HSE06 gives As1 In1 Mg2 N4 [Pmn21] a theoretical smallest direct gap of 3.08 eV, a theoretical band gap with SOC of 3.03 eV, a density of 4.81 g/cm³ and an E_hull (compound itself excluded from the hull) of 12 meV per atom.
r2SCAN gives RuSi2 [Cmce] a density of 6.25 g/cm³, an E_hull (compound itself excluded from the hull) of -47 meV per atom and an atomisation energy per atom of 5.78 eV/atom.
r2SCAN predicts that a helium interstitial defect (He_i) in Ta14AuS2 (tantalum gold sulfide) [R-3] has a binding energy for single-He insertion of -3.85 eV, a partial atomic volume of a single added He atom of 6.3 Å^3 and a difference in total cell magnetic moment (with minus without one interstitial He atom) of 0.00 μ_B.
r2SCAN gives a (111) slab of Heusler MgNi2In (non-spin-polarized) a γ_surf of 1.51 J/m².